Calculated properties

La₂SeF₂Cl₂ (R-3m), uniaxial [1-100] strain of -1.2% by r2SCAN+D3(BJ) → energy difference ΔE with respect to the unstrained lattice 1.058 meV atom⁻¹, longitudinal stress in uniaxial tension (+) or compression (−) -1.256 GPa
TeS (P1), -3% (001) biaxial strain by r2SCAN (remark: doubtful: it relaxed to a cell whose proportions differ from the given one's by over 8%) → energy difference ΔE with respect to the unstrained lattice 2.920 meV atom⁻¹, ⟨σ_∥⟩ (tension positive) -0.542 GPa
In₄Al₂NSbAs₄ (Pm), uniaxial [100] strain of +1% by r2SCAN → energy difference ΔE with respect to the unstrained lattice 0.663 meV atom⁻¹, longitudinal stress in uniaxial tension (+) or compression (−) 0.868 GPa
ZrSe₅ (Cmcm), uniaxial [001] strain of -0.8% by r2SCAN+D3(BJ)-ATM → energy difference ΔE with respect to the unstrained lattice 0.379 meV atom⁻¹, longitudinal stress in uniaxial tension (+) or compression (−) -0.588 GPa
Ag₂ZnSiO₄ (Pc), +3% (001) biaxial strain by PBEsol → energy difference ΔE with respect to the unstrained lattice 7.431 meV atom⁻¹, ⟨σ_∥⟩ (tension positive) 3.065 GPa
Al3P2As (I-4m2), +1.5% biaxial strain in the (001) plane, other dimensions held by PET-OMat-S (machine-learned potential) → energy difference ΔE with respect to the unstrained lattice 5.144 meV atom⁻¹, ⟨σ_∥⟩ (tension positive) 2.447 GPa
ordered Sn₀.₃Ge₀.₁Si₀.₆ (R3m), [0001], [11-20] shear strain component = +1.12% by GFN1-xTB (tight binding) → energy difference ΔE with respect to the unstrained lattice 0.232 meV atom⁻¹, tangential stress 0.268 GPa
Al₆Si₅ (R-3c), ε_biax = -2.4% in the (0001) plane, all other strains zero by WC → energy difference ΔE with respect to the unstrained lattice 13.24 meV atom⁻¹, ⟨σ_∥⟩ (tension positive) -4.822 GPa
NaGeSb (P6₃mc), +2% (0001) biaxial strain by r2SCAN → energy difference ΔE with respect to the unstrained lattice 5.430 meV atom⁻¹, ⟨σ_∥⟩ (tension positive) 1.484 GPa
Cs2Ac2SeS3 (Pm), +1.6% uniaxial strain along [100] by PET-MAD-S 1.6 (machine-learned potential) → energy difference ΔE with respect to the unstrained lattice 1.518 meV atom⁻¹, longitudinal stress in uniaxial tension (+) or compression (−) 0.883 GPa
Al₅P₂As₂Bi (R3m), ε_biax = -1.5% in the (0001) plane, all other strains zero by PET-OMAD-S (machine-learned potential) → energy difference ΔE with respect to the unstrained lattice 5.298 meV atom⁻¹, ⟨σ_∥⟩ (tension positive) -2.523 GPa
Ga3Al2As3P2 (Cm), +2.25% shear strain between [001] and [010] by MACE-MPA-0 (machine-learned potential) → energy difference ΔE with respect to the unstrained lattice 1.846 meV atom⁻¹, tangential stress 1.173 GPa
Al₂O₃ (R3m), +3% (0001) biaxial strain by r2SCAN → energy difference ΔE with respect to the unstrained lattice 27.11 meV atom⁻¹, ⟨σ_∥⟩ (tension positive) 15.48 GPa
SrSnV₂O₈ (P-3m1), ε_biax = -4.5% in the (11-20) plane, all other strains zero by MACE-MPA-0 (machine-learned potential) → energy difference ΔE with respect to the unstrained lattice 36.04 meV atom⁻¹, ⟨σ_∥⟩ (tension positive) -8.286 GPa
La6Cu2SiGeSe14 (P3), -1.2% uniaxial strain along [1-100] by PBEsol → energy difference ΔE with respect to the unstrained lattice 0.877 meV atom⁻¹, longitudinal stress in uniaxial tension (+) or compression (−) -0.920 GPa
Ni₂Ga₂Sn (P-3m1), -1.5% (0001) biaxial strain by LDA (remark: doubtful) → energy difference ΔE with respect to the unstrained lattice 5.101 meV atom⁻¹
1T-PtS₂, [1-100], [0001] shear strain component = +1.12% by vdW-DF3-opt2 (remark: doubtful: it relaxed to a cell whose proportions differ from the given one's by over 8%) → energy difference ΔE with respect to the unstrained lattice 0.277 meV atom⁻¹, tangential stress 0.446 GPa
Cu5In (C2/m), -3% biaxial strain in the (001) plane by r2SCAN (remark: doubtful: two programs disagree under PBEsol) → energy difference ΔE with respect to the unstrained lattice 20.27 meV atom⁻¹
α-Sb₂Te₃, [1-100], [11-20] shear strain component = +1.2% by r2SCAN+D3(BJ) → energy difference ΔE with respect to the unstrained lattice 0.425 meV atom⁻¹, tangential stress 0.346 GPa
R-Nb₂O₅, [010], [001] shear strain component = +1.8% by SevenNet-l3i5 (machine-learned potential) → energy difference ΔE with respect to the unstrained lattice 0.640 meV atom⁻¹, tangential stress 0.775 GPa
Hg5SSeTe3 (R3m), -1% uniaxial strain along [0001] by SevenNet-l3i5 (machine-learned potential) → energy difference ΔE with respect to the unstrained lattice 0.506 meV atom⁻¹, longitudinal stress in uniaxial tension (+) or compression (−) -0.478 GPa
ordered In₀.₅Al₀.₅Sb (R3m), -0.75% (0001) biaxial strain by r2SCAN → energy difference ΔE with respect to the unstrained lattice 1.217 meV atom⁻¹, ⟨σ_∥⟩ (tension positive) -0.823 GPa
Sc₂GaN₃ (Immm), +2.4% (001) biaxial strain by SG4 → energy difference ΔE with respect to the unstrained lattice 16.95 meV atom⁻¹, ⟨σ_∥⟩ (tension positive) 10.51 GPa
Ba₂BiSbO₆ (R-3), -1% (0001) biaxial strain by r2SCAN → energy difference ΔE with respect to the unstrained lattice 2.213 meV atom⁻¹, ⟨σ_∥⟩ (tension positive) -2.256 GPa